formula	space group	functional	remark	energy of formation [eV/atom]
FePt6C3	Cm	GGA-PBE	-	0.48
manganese aluminium boride MAB phase	Cmmm	PET-OMat-S (machine-learned potential)	-	-0.50
Sr4In2PN	Amm2	GGA-PBEsol	doubtful: it includes the strain energy of another functional's geometry	-0.59
TiPtTe4	P2/m	SCAN	doubtful: it includes the strain energy of another functional's geometry	-0.54
ordered In0.75Ga0.25P0.5As0.5	R3m	GGA-PBE	-	-0.24
MnRhSi	Pnma	GGA-PBE	-	-0.57
PbLa2ZrO6	P21/c	LDA	doubtful: it includes the strain energy of another functional's geometry	-3.16
YGa2BN4	Pm	PET-OMAD-S (machine-learned potential)	-	-0.73
Sr2HfSiO6	Fm-3m	MACE-MPA-0 (machine-learned potential)	-	-3.27
YScB2S6	R-3	PET-OMat-S+D3(BJ) (machine-learned potential)	-	-1.24
CdHgZnSe3	P3m1	GGA-PBE	-	-0.48
B4SbAs3	P-43m	PET-MAD-S 1.6 (machine-learned potential)	-	0.05
Ti3CN2	Immm	MACE-MPA-0 (machine-learned potential)	-	-1.52
RuFe	Cmmm	GGA-PBE	-	0.26
spinel MgRh2O4	-	r²SCAN	-	-1.54
TaReS2Se2	R3m	MACE-MPA-0 (machine-learned potential)	doubtful: it includes the strain energy of another functional's geometry	-0.54